- Hf2PtS2Se4 (Cm), +2% uniaxial strain along [001], other dimensions held: rev-vdW-DF2 hole mass (harmonic mean over directions) 0.405 m_e, energy relative to the unstrained cell 1.025 meV/atom, uniaxial stress, positive in tension 0.810 GPa
- Ba2PdSe (R-3m): r²SCAN+rVV10 hole mass (harmonic mean over directions) 0.427 m_e
- Cs2NaNF6 (Fm-3m), P = 6 GPa: r2SCAN (remark: doubtful) hole mass (harmonic mean over directions) 6.656 m_e
- ScGaInYN4 (Pm): PBEsol hole mass (harmonic mean over directions) 0.886 m_e, shear modulus (Hill average) 44.16 GPa, Young's modulus (Hill average) 119.6 GPa, Poisson's ratio (Hill average) 0.355, longitudinal speed of sound in a polycrystal 6.067 km/s
- GdCuO2 (R-3m): r2SCAN hole mass (harmonic mean over directions) 1.364 m_e, shear modulus (Hill average) 30.61 GPa, Young's modulus (Hill average) 84.90 GPa, elastic constant C11 184.3 GPa, elastic constant C12 71.55 GPa, elastic constant C13 93.49 GPa
- BaMgAg2Ta2O8 (P-3): N12 (remark: doubtful) hole mass (harmonic mean over directions) 4.815 m_e
- Sr2LuO3F (P4/nmm): optPBE-vdW hole mass (harmonic mean over directions) 1.343 m_e
- AlB2N2As (Fmm2): r²SCAN+rVV10 hole mass (harmonic mean over directions) 0.639 m_e
- MgSc2O4 (Cmce): r2SCAN (remark: doubtful) hole mass (harmonic mean over directions) 1.358 m_e
- LiPbCoH6 (P3m1): optB86b-vdW (remark: doubtful) hole mass (harmonic mean over directions) 2.274 m_e
- Ba3Pb2Nb4O15 (P3m1): r2SCAN hole mass (harmonic mean over directions) 1.842 m_e
- Ge4Se3Te (Pm), +1.6% uniaxial deformation along [010], cell otherwise fixed: rSCAN hole mass (harmonic mean over directions) 0.412 m_e
- Tl2SnF2Cl4 (C2/m), -1% biaxial strain in the (001) plane: vdW-DF-cx hole mass (harmonic mean over directions) 0.771 m_e
- Al2Se3S2 (Cm): PBEsol+D3 hole mass (harmonic mean over directions) 2.163 m_e
- Sr2UPbO6 (Fm-3m): HSE06 (remark: doubtful) hole mass (harmonic mean over directions) 2.238 m_e
- C4H4As8 (P21/c): PBEsol hole mass (harmonic mean over directions) 0.788 m_e